Computed values

tetragonal Mg3ScAg4 [P4/mmm, #123], P4/mmm ordering, 50% unlike pairs / r2SCAN+rVV10 (remark: doubtful: it includes the strain energy of another functional's geometry) / energy difference ΔE with respect to the Im-3m ordered configuration -45.80 meV/atom
tetragonal Co4Al3Fe [P4/mmm, #123], P4/mmm ordering, 50% unlike pairs / EAM (force field) / energy difference ΔE with respect to the Im-3m ordered configuration -6.692 meV/atom